Calculated properties

When Fe2Mn in Cmcm is calculated with LDA, the Debye temperature from elastic wave velocities is 675.4 K.
When Ta5WNb6 in Immm is calculated with r2SCAN, the Debye temperature from elastic wave velocities is 263.9 K.
When CsK3S2 in P-4m2 is calculated with PBEsol, the Debye temperature from elastic wave velocities is 174.4 K.
When CSi4 in I4_1/amd is calculated with PBEsol, the Debye temperature from elastic wave velocities is 666.5 K.
When TiMo5 in Cmmm (same cell size and shape as HfMo5) is calculated with PBEsol, the Debye temperature from elastic wave velocities is 428.5 K.
When ε-iron is calculated with PBEsol, the Debye temperature from elastic wave velocities is 714.9 K. When Fe (α, Im-3m) is measured, the Debye temperature is 467 K (bulk).
When Zr2BN in Cmcm is calculated with r2SCAN, the Debye temperature from elastic wave velocities is 618.5 K.
We ran PET-OMAD-S (machine-learned potential) on Ga5Al2N7 in Imm2 (Imm2 atomic arrangement with 29% mixed pairs) and found that its Debye temperature from elastic wave velocities is 652.9 K.